First-principles data

Cu2SnMoS6 [R3, rhombohedral], neutral antisite Mo on the Cu sublattice (3-fold site), 30-atom cell by GGA-PBE -> avg. 1NN radial relaxation around the defect (+ outward, − inward) -0.176 Å, displacement d_max of the most displaced host atom 1.245 Å
Li2TaNbO6 [R3, rhombohedral], neutral Li vacancy defect (site 1 of 2), 40-atom cell by GGA-PBEsol -> avg. 1NN radial relaxation around the defect (+ outward, − inward) 0.109 Å, displacement d_max of the most displaced host atom 0.145 Å
InGaPSb [R3m, rhombohedral], neutral antisite P on the Sb sublattice, 28-atom cell by GGA-PBE -> avg. 1NN radial relaxation around the defect (+ outward, − inward) -0.208 Å, displacement d_max of the most displaced host atom 0.218 Å
In2GaAlP4 [R3m], neutral Al-on-In antisite (site 2 of 2), 32-atom cell by r²SCAN -> avg. 1NN radial relaxation around the defect (+ outward, − inward) -0.132 Å, displacement d_max of the most displaced host atom 0.152 Å
MgZn4SSe4 [R3m], neutral Se vacancy (site 3 of 4), 30-atom cell by r²SCAN -> avg. 1NN radial relaxation around the defect (+ outward, − inward) -0.300 Å, displacement d_max of the most displaced host atom 0.635 Å
TaNbN [P31m, trigonal], neutral N vacancy defect (site 2 of 2), 27-atom cell by r²SCAN -> avg. 1NN radial relaxation around the defect (+ outward, − inward) 0.012 Å, displacement d_max of the most displaced host atom 0.040 Å
MgHgS2 [P-4m2], neutral S vacancy, 32-atom cell by GGA-PBE -> avg. 1NN radial relaxation around the defect (+ outward, − inward) -0.172 Å, displacement d_max of the most displaced host atom 0.739 Å
antiperovskite La3InC, neutral C vacancy defect, 40-atom cell by GGA-PBEsol -> avg. 1NN radial relaxation around the defect (+ outward, − inward) 0.119 Å, displacement d_max of the most displaced host atom 0.119 Å
W4S5Se3 [Pm, monoclinic], neutral W vacancy defect (site 2 of 4), 24-atom cell by PBE+D3(BJ) -> avg. 1NN radial relaxation around the defect (+ outward, − inward) -0.034 Å, displacement d_max of the most displaced host atom 0.490 Å
Ga8TeSe7 [P3m1, trigonal], neutral Se vacancy defect (site 5 of 7), 48-atom cell by PBE+D3(BJ) -> avg. 1NN radial relaxation around the defect (+ outward, − inward) -0.375 Å, displacement d_max of the most displaced host atom 0.375 Å
Mo4Se3Te5 [Cm, monoclinic], neutral Te vacancy defect (site 3 of 5), 24-atom cell by rVV10 -> avg. 1NN radial relaxation around the defect (+ outward, − inward) -0.091 Å, displacement d_max of the most displaced host atom 0.103 Å
Mo2N [P63/mmc, hexagonal], neutral Mo vacancy defect, 24-atom cell by GGA-PBE -> avg. 1NN radial relaxation around the defect (+ outward, − inward) 0.064 Å, displacement d_max of the most displaced host atom 0.179 Å